Simulation summary

[r2SCAN] an NbOI2-type monolayer of TaOFCl (F above, Cl below), relaxed from a polar start (remark: the same calculation in r2SCAN+rVV10 missed its lab check; it has no polar well): metal off-center displacement along the metal–oxygen chain axis = 0.000 angstrom
[HSE06] monoclinic zirconia, C-Al pair (C_O–Al_Zr), charge 0, spin 1/2, on the O site with 3 Zr at a mean 2.09 Å, about C1 symmetry, nucleus: Zr with 7 O at 2.03 to 2.34 Å, 3.31 Å from the atom with the most spin (remark: this charge is never the stable one; the isotropic part is numerically unsure by about 3 MHz; the isotropic part lacks core polarization): ⁹¹Zr isotropic hyperfine coupling constant = -8.77 MHz
[ωB97M-V/SMD//B3LYP-D4] aqueous silicon–hydrogen bond oxidation in the Si(SiH3)2(OH)–H cluster model of Si with H2O2 as the oxidizer, microsolvated by 3 additional H2O, c(etchant) = 1 mol/L, oxidation in multiple steps (remark: this method missed its lab check; in ωB97M-V/SMD it lies below a neighboring minimum, so is no barrier from that side): ΔG at 25 °C from the separated reactants to the first transition state (Si–O bond formation with hydrogen transfer) = 70.0 kJ/mol
[r2SCAN] near-interface V_O in an Al2O3/SiO2/Si(001) heterostructure, 0.9 Å into the amorphous SiO2 from interface 4, the lower (001) face of Si against SiO2, at a site bonded to 2 Si, Fermi level at the VBM of Si, against O2 molecules (remark: one site in one model; not checked against measurements): defect formation energy in charge state 0 = 5.28 eV
[ωB97M-V/SMD//B3LYP-D4] Si-N hydrolysis at SiF2-NH in the silicon nitride model ring SiF2NH(SiH2NH)3 (aq), +3 explicit H2O, pure H2O, associative (remark: this method missed its lab check): relative Gibbs energy of intermediate 3 (adduct, 25 °C, separated reactants = 0) = 3.2 kJ/mol, free energy of the Si–N bond-breaking transition state TS4 relative to the isolated reactants at 25 °C = 16.7 kJ/mol, product-complex free energy at 25 °C, referenced to the free reactants = -22.4 kJ/mol
[HSE06-D3(BJ)//r²SCAN+rVV10 with a ωB97M-V cluster correction] stepped Si(001)-(2×1) with rebonded SB steps, H-terminated except at the reaction site, reaction SiH3CH3(g) → SiH3* + CH3* (dissociative adsorption) at the two atoms of the upper terrace's last dimer (bare Si and bare Si), surface cell area 4.73 nm² (remark: not checked against measurements; a bare dimer is flat rather than buckled in some state): pre-reaction adsorption energy, negative when bound = -0.42 eV, reaction energy from separated reactants to product = -2.38 eV
[r²SCAN molecular dynamics] fluorinated monoclinic HfO2(001), with 7.6 bridging F per nm², then modified (added HF: 0.9 per nm²), recoil ejection of H from the surface, H bonded to 1 surface O atom and 0.04 Å lower than the highest atom, initial velocity along the outward normal, 1.06 nm² supercell, T = 0 K (remark: not checked against measurements): outward E_kin of H after escape (estimate for 5.681 eV recoil) = 0.15 eV, outward E_kin of H after escape (estimate for 7.873 eV recoil) = 2.39 eV
[r2SCAN] hexagonal molybdenum disilicide (P6222, #180), (0001) cleavage, C40-type structure, split across a 2.19 Å interlayer gap, exposing molybdenum and silicon on each face (remark: not checked against measurements; treated as a metal, though r2SCAN gives it a small gap): work of cleavage into two relaxed (1×1) surfaces = 4.24 J/m^2, sum of the unrelaxed surface energies of the two cleavage faces (γ_1 + γ_2) = 4.62 J/m^2, critical cleavage stress σ_c for rigid separation = 35.6 GPa, displacement jump at peak traction = 0.5 angstrom, rigid separation energy per cut bond = 0.88 eV